Computed values

iridium interstitial in amorphous Na2Si2O5, net charge +2, Fermi energy at midgap, cell average over ground-state sites by PBEsol on r2SCAN geometries (remark: not checked against measurements; a learned potential made the glass) -> solution energy (against bulk Ir) 3.81 eV, solution energy (against a free Ir atom) -4.57 eV